First-principles data

compound  space group  case  method  remark  result
CuPdSr2As4  -  (110) film, ca. 8 Å thick, in the ordered crystal's own setting  PBEsol  -  lattice constant a 6.360 Å; unit-cell edge length b 16.62 Å; average nearest-neighbor distance ⟨dNN⟩ 2.582 Å; thickness between the outermost atoms 6.588 Å
trigonal Cd2MgS3  P3m1  -  r²SCAN  -  lattice constant a 4.118 Å; c lattice constant 20.02 Å
cubic ordered Ba0.875Ca0.125  Fm-3m  Li-for-Ca substitution, 1/4 substitution  vdW-DF2  -  electronic density of states near the Fermi level (within about 0.4 eV) 1.343 states/eV per atom
ThRhSb  F-43m  (110) surface, 11.7 Å film  r²SCAN  -  E_surf 1.18 J/m2
rhombohedral BiKSe2  R3m  (11-20)-oriented surface, slab thickness = 6.3 Å  HSE06  -  ionization energy 4.86 eV
monoclinic Ga2In3Mg4  C2/m  neutral Mg-on-In antisite (next to 4 In and 8 Mg), 36-atom cell, chemical potentials of the pure elements  PBEsol  -  formation energy E_f 0.15 eV
hexagonal HgRb6S4  P6_3mc  Br-for-S substitution (8-fold site), 1/16 substitution  HSE06  doubtful  total spin moment ms of the cell 0.999 Bohr magnetons
orthorhombic ordered Hf0.5Zr1.5N  Cmmm  Sn-for-Hf substitution, 1/4 substitution  r²SCAN  -  lattice constant a 7.697 Å; unit-cell edge length b 7.604 Å; c lattice constant 6.602 Å; average bond length at the dopant site (3 nearest neighbors) 2.528 Å; relative variation of the volume per atom 0.954 %